First-principles data

We ran r2SCAN+rVV10 on Mg2HgS3 [Cmc21] (temperature: 300) and found that its c-axis κ_lat at room temperature from first-principles Boltzmann transport (r²SCAN) is 2.91 W m-1 K-1.